Calculated properties

Calculations on Al incorporated on the Si sublattice paired with an O-site vacancy in alpha-quartz SiO2 (P3_221) (net spin 0 μB at charge +1 and 1 μB at charge 0, in a metastable form at charge 0) with HISS (remark: one charge is never the lowest (negative U); one vibration describes it poorly; such values missed their lab check) yield a Huang-Rhys parameter for charge state +1, from the relaxed geometry of charge state 0 of 60, an accepting-mode phonon energy ħΩ for charge state +1, along the +1/0 configuration coordinate of 27 meV, an accepting-mode phonon energy ħΩ for charge state 0, along the +1/0 configuration coordinate of 37 meV and an emission FWHM at 0 K for hole capture in charge state 0 of 0.68 eV.